LaSr2F8 (Immm) was studied in DFT (r2SCAN), where its quadrupole coupling size (La) equals 84.9 MHz and its highest NQR line (La) equals 18.0 MHz. Within DFT (r2SCAN), C15 LaNi2 (Fd-3m) is found to have a states at the Fermi level of 0.50 per eV per atom. Within r2SCAN+rVV10, Ag2BaGeSe2S2 (C2) is found to have a nearest neighbours (Ge–S) of 2.22 Å, a nearest neighbours (Ge–Se) of 2.35 Å, a nearest neighbours (Ag–S) of 2.57 Å and a nearest neighbours (Ba–S) of 3.28 Å. Within DFT (r2SCAN), Sn3Au3K (Pmmn) is found to have a colour CIELAB (L*) of 84, a colour CIELAB (a*) of 2, a colour CIELAB (b*) of 0.00 and a colour CIELAB (C*) of 2. Within r2SCAN+rVV10, Cd2Eu5Sb5F (Cmcm) is found to have a magnetic moment of 2.67 μB per atom. CuCa2Ba (Cmcm) was studied in DFT (r2SCAN), where its unscreened plasma energy of free electrons equals 2.49 eV, its least unscreened plasma energy over polarisations equals 2.06 eV, its lowest plasmon equals 8.40 eV, its plasmonic quality −ε1/ε2 at 633 nm equals 1.0, its sunlight absorbed by an opaque piece equals 35 % and its daylight through a 10 nm film equals 51 %. Within DFT (r2SCAN), Ti10Ge6C (P-31m) is found to have a states at the Fermi level per eV per atom of its element (Ti 3d) of 0.79, a states at the Fermi level per eV per atom of its element (Ge 4s) of 0.002, a states at the Fermi level per eV per atom of its element (Ge 4p) of 0.067 and a states at the Fermi level per eV per atom of its element (C 2p) of 0.056. Within r2SCAN+U+rVV10, MnAgNaBr6 (P312) is found to have a volume of 28.1 Å³ per atom. Ce2TeF4 (R-3m) was studied in r2SCAN+U, where its field gradient Vzz (Te) equals 3.25 ×10²¹ V/m² and its field gradient's asymmetry (Te) equals 0.16. Within r2SCAN+rVV10, Zr4CTe5 (C2/m) is found to have a plasma frequency of 2.53 eV, a rms Fermi velocity of 3.36 ×10⁵ m/s, a resistivity times mean free path of 27.6 ×10⁻¹⁶ Ω m², a lowest plasma frequency of 1.57 eV, a highest plasma frequency of 3.47 eV and a resistivity times mean free path along best axis of 15.6 ×10⁻¹⁶ Ω m². Within DFT (r2SCAN), AlPd2Ba (Pmmn) is found to have a quadrupole coupling size (Pd) of 161 MHz, a highest NQR line (Pd) of 46.6 MHz, a field gradient Vzz (Al) of 2.51 ×10²¹ V/m², a field gradient's asymmetry (Al) of 0.15, a quadrupole coupling size (Al) of 8.90 MHz and a highest NQR line (Al) of 2.66 MHz. PuI3Br (Imma) was studied in r2SCAN+rVV10, where its mean Bader charge (Pu) equals 1.86 e, its mean Bader charge (I) equals -0.43 e and its mean Bader charge (Br) equals -0.59 e.